Simulation summary

Task: estimate the MACE-MPA-0 (machine-learned potential) result for LaScTaNbO8 (P2) (remark: without LO-TO splitting).
Answer: ω_max(Γ) 771 cm-1

Task: estimate the EAM (force field) result for TaW2 (Fmmm) (+1.5% uniaxial strain along [010], other dimensions held).
Answer: strain energy 4.962 meV per atom and σ_uniaxial (tensile > 0) 6.357 GPa

Q: What does MACE-MPA-0 (machine-learned potential) give for Sn6C5Ge (P3m1) (remark: doubtful: it includes the strain energy of another functional's geometry)?
A: The formation energy per atom is 0.70 eV per atom.

Task: estimate the DFT (PBE) result for B2NP (R3m) (+1.5% biaxial strain in the (0001) plane).
Answer: cell volume per atom 9.1 A^3/atom